First-principles data

Crystal  Symmetry  Case  Theory  Remark  Result
Cu2Al2SSe3  C2  Sb_Se center (site 2 of 2), 1 out of 18  LDA  doubtful: the moment doesn't fit the electron count, so bands are partly filled on this k-mesh  net spin magnetic moment per cell 0.808 μB; highest spin magnetic moment among all atomic sites 0.123 μB
Li2CaPbCl6  R3  Cd_Li center (site 2 of 2), 1 out of 8  BLYP  -  net spin magnetic moment per cell 1 μB; highest spin magnetic moment among all atomic sites 0.325 μB
Ca2Ti3O8  C2/m  Sc substituting for Ca, 1 in 8  r²SCAN+D3(BJ)-ATM  doubtful  net spin magnetic moment per cell 0.369 μB; highest spin magnetic moment among all atomic sites 0.029 μB
TiO2-II  Pbcn  Co substituting for Ti, 1 in 8  r²SCAN  -  net spin magnetic moment per cell 5 μB; highest spin magnetic moment among all atomic sites 3.153 μB
2H-MoS2  P63/mmc  Ce substituting for Mo, 1 in 8  GGA-PBEsol  -  net spin magnetic moment per cell 0.000 μB; highest spin magnetic moment among all atomic sites 0.000 μB
CaCu3O4  Cmmm  Sb_Ca center, 1 out of 4  r²SCAN+D3(BJ)  doubtful: the moment doesn't fit the electron count, so bands are partly filled on this k-mesh  net spin magnetic moment per cell 3.8 μB; highest spin magnetic moment among all atomic sites 0.543 μB
Cu2ZnSiSe4  Pmn21  Sb substituting for Zn, 1 in 4  r²SCAN  -  net spin magnetic moment per cell 1 μB; highest spin magnetic moment among all atomic sites 0.334 μB
K2NaCrH6  Fm-3m  v_H[0] center, supercell of 30 atoms  r²SCAN  -  net spin magnetic moment per cell 9.996 μB; highest spin magnetic moment among all atomic sites 3.497 μB
Ge2N2O  Cm  As substituting for Ge, 1 in 12  GGA-PBEsol  doubtful: it relaxed to a cell whose proportions differ from the given one's by over 8%  net spin magnetic moment per cell 1 μB; highest spin magnetic moment among all atomic sites 0.209 μB
Ca4BiTe2I  I4/mmm  Ge_Bi center, 1 out of 4  HSE  -  net spin magnetic moment per cell 1 μB; highest spin magnetic moment among all atomic sites 0.432 μB
delafossite YCuO2  R-3m  Nb_Cu center, Nb doping level: 25%  r²SCAN  -  net spin magnetic moment per cell 2 μB
Ba2Nb2O7  P21  Na substituting for Ba (12-fold site), 1 in 8  r²SCAN  -  net spin magnetic moment per cell 1 μB; highest spin magnetic moment among all atomic sites 0.113 μB
RbK2Cu3As2  R-3m  Sn_As center, 1 out of 8  GGA-PBEsol  doubtful  net spin magnetic moment per cell 0.405 μB; highest spin magnetic moment among all atomic sites 0.058 μB
La2O3  R-3c  N substituting for O, 1 in 18  r²SCAN+D4  -  net spin magnetic moment per cell 1 μB; highest spin magnetic moment among all atomic sites 0.763 μB
wolframite-type gallium tantalate  -  Pt_Ga center, Pt doping level: 25%  AK13  -  net spin magnetic moment per cell 1.001 μB; highest spin magnetic moment among all atomic sites 0.607 μB
monoclinic ferric arsenate  -  Ni_Fe center, 1 out of 8  GGA-PBEsol  not the ground state; doubtful: a missing or small moment may come from starting with too little spin, or none  net spin magnetic moment per cell 36 μB
LiNb3O8  Cm  Pb substituting for Li, 1 in 4  MS1  doubtful: the moment doesn't fit the electron count, so bands are partly filled on this k-mesh  net spin magnetic moment per cell 0.874 μB; highest spin magnetic moment among all atomic sites 0.195 μB
ZnCr2SnO6  R3  neutral Cr-on-Sn antisite, 40-atom cell  GGA-PBEsol  -  net spin magnetic moment per cell 26 μB; highest spin magnetic moment among all atomic sites 2.508 μB
In2Ga2P3As  Pm  Ga_P[0] center (site 3 of 6), supercell of 32 atoms  GGA-PBEsol  doubtful  net spin magnetic moment per cell 0.099 μB
In3GaSe4  R3m  v_Ga[0] center, supercell of 32 atoms  HSE06+D3(BJ)  doubtful  net spin magnetic moment per cell 0.500 μB; highest spin magnetic moment among all atomic sites 0.061 μB
CoO8Cl2  -  Br_Cl center in a sheet, 1 out of 6  r²SCAN  -  net spin magnetic moment per cell 9 μB; highest spin magnetic moment among all atomic sites 2.649 μB
TiMnTe4  P-3m1  Nb_Ti center, 1 out of 4  HSE  doubtful  net spin magnetic moment per cell 12.06 μB
RbIrTe2  R-3m  Ru_Ir center, 1 out of 7  r²SCAN  -  net spin magnetic moment per cell 0.952 μB; highest spin magnetic moment among all atomic sites 0.646 μB
Cu2HgSnTe4  I-42m  Mn substituting for Sn, 1 in 4  r²SCAN+rVV10  doubtful: the moment doesn't fit the electron count, so bands are partly filled on this k-mesh  net spin magnetic moment per cell 3.815 μB; highest spin magnetic moment among all atomic sites 4.277 μB